Simulation summary

| compound | symmetry | theory | E_f [eV per atom] | expt. |
|---|---|---|---|---|
| CdI2-type cobaltous bromide | - | vdW-DF3-opt2 | -0.28 | formation enthalpy -220.9 kJ/mol (C6, 298 K) |
| Tl₄PbTe₃ | #140 | DFT (r2SCAN) | -0.41 | - |
| Ba₂V₄Te₃O₁₈ | #15 | hybrid DFT (HSE06) | -2.13 | - |
| BGSe | #7 | PBE+D3 | -0.87 | - |